Formula; Space group; Theory; Remark; Energy relative to the Ima2 order [meV/atom]
PbFeGe; P4/mbm; r²SCAN; doubtful; -14.09